Calculated properties

[PET-OMat-S (machine-learned potential)] RhPtNiAl3 (space group P4mm): bulk elastic modulus = 175 GPa
[GGA-PBEsol] GaGeHSr (space group P3m1): second-order elastic constant C33 = 65.42 GPa, second-order elastic constant C44 = 42.56 GPa, Poisson's ratio from the Hill-averaged bulk and shear moduli = 0.179, longitudinal sound velocity v_l (polycrystalline) = 4.600 km/s, v_t (polycrystal) = 2.875 km/s, Debye temperature from elastic wave velocities = 356.4 K